Simulation summary

Crystal, Symmetry, Method, Result
Co2MgO6Sb, R3, r²SCAN+U, total spin magnetic moment with spin-orbit coupling 3.00 μB per formula unit
AsCu2LaN, Cmcm, DFT-r2SCAN, spectral position of the reflectivity minimum 430 nm; reflectivity at the dip wavelength 34 %
La2Zn3InAl4, P-4m2, DFT-r2SCAN, average partial charge on lanthanum by Bader partitioning 1.38 e; average partial charge on zinc by Bader partitioning -1.30 e; average partial charge on indium by Bader partitioning -1.04 e; average partial charge on aluminum by Bader partitioning 0.55 e
GePd4Sc2Si, Amm2, DFT-r2SCAN, nearest-neighbour Pd–Si distance 2.47 Å; nearest-neighbour Pd–Ge distance 2.51 Å; nearest-neighbour Sc–Ge distance 2.81 Å; nearest-neighbour Sc–Si distance 2.81 Å
TiMoGaC (titanium molybdenum gallium carbide), P-6m2, DFT-r2SCAN, Mo NQCC (absolute value) 0.551 MHz; highest zero-field quadrupole resonance frequency of the Mo nuclei 0.165 MHz; principal component of the electric field gradient at the carbon site -0.20 ×10²¹ V/m²; (Vxx − Vyy)/Vzz at the C site 0.00
NaLiNpBr6 (sodium lithium neptunium bromide), P-31c, r²SCAN+U, V/N 31.1 Å³/atom
Rb3AcNb2O8 (rubidium actinium niobium oxide), P-3m1, DFT-r2SCAN, hole effective mass mh* in the (001) plane 12 m_0; hole effective mass along the c axis 4.2 m_0
Nb-Rh-Zn compound Nb2Rh3Zn, P4/mmm, DFT-r2SCAN, elastic stiffness C11 298 GPa; elastic stiffness C12 161 GPa; elastic stiffness C13 187 GPa; elastic stiffness C33 302 GPa; elastic stiffness C44 99.6 GPa; elastic stiffness C66 63.2 GPa
BCHfNi, P4/nmm, DFT-r2SCAN, Ni NQCC (absolute value) 11.1 MHz; highest zero-field quadrupole resonance frequency of the Ni nuclei 5.57 MHz; principal component of the electric field gradient at the boron site -1.49 ×10²¹ V/m²; (Vxx − Vyy)/Vzz at the B site 0.00; B NQCC (absolute value) 1.46 MHz; highest zero-field quadrupole resonance frequency of the B nuclei 0.729 MHz
La-Nb-Pt-Sn compound LaNbPt2Sn2, Pmn21, DFT-HSE06, theoretical energy gap 0.89 eV
MgSb2Se4, C2/m, DFT-HSE06, "theoretical smallest direct band-gap energy Eg,dir 1.01 eV; theoretical band gap with SOC 0.82 eV; theoretical direct band gap with SOC 0.91 eV"
PtAlO2 (platinum aluminum oxide), P63/mmc, DFT-r2SCAN, real part of the dielectric function at 633 nm -0.22; imaginary relative permittivity (2nk) at 633 nm 3.5
Pd-Ga-Sn compound PdGaSn, Pnma, DFT-r2SCAN, Drude plasma frequency 5.14 eV; rms band velocity at the Fermi level 7.80 ×10⁵ m/s; ρ·λ 15.0 ×10⁻¹⁶ Ω m²; lowest free-carrier plasma energy 4.76 eV; largest principal plasma frequency 5.57 eV; ρ0λ along the best axis 12.8 ×10⁻¹⁶ Ω m²
SrAu9Al3, C2/m, DFT-r2SCAN, theoretical band gap with SOC 0.00 eV
Zr-Mn-Pd compound ZrMnPd6, P4/mmm, DFT-r2SCAN, Drude plasma frequency 3.85 eV; rms band velocity at the Fermi level 3.71 ×10⁵ m/s; ρ·λ 14.6 ×10⁻¹⁶ Ω m²; lowest free-carrier plasma energy 2.75 eV; largest principal plasma frequency 4.30 eV; ρ0λ along the best axis 12.7 ×10⁻¹⁶ Ω m²
CrTiMoO6, P42nm, r²SCAN+U shifted to the HSE06 gap, refractive index n (λ → ∞) 2.70; optical permittivity ε_opt 7.27; refractive index at 589 nm 3.23; Δn(λ → ∞) 0.069; birefringence at a wavelength of 589 nm 0.103; direct absorption onset at α = 1 μm⁻¹ 1.67 eV